Computed values

Q: What does r2SCAN+U give for MnReF6 in R-3?
A: The density ρ is 5.31 g/cc.